Simulation summary

Crystal & Symmetry & Method & Result \\
\hline
C$_{20}$H$_{26}$N$_{4}$ & #2 & r2SCAN+rVV10 & mean Bader basin volume V$_{Bader}$ of C 9.6 Å3; mean Bader basin volume V$_{Bader}$ of H 6.7 Å3; mean Bader basin volume V$_{Bader}$ of N 12.5 Å3 \\
YAg$_{4}$Ga$_{2}$ & #65 & r²SCAN & bulk modulus B 92 GPa \\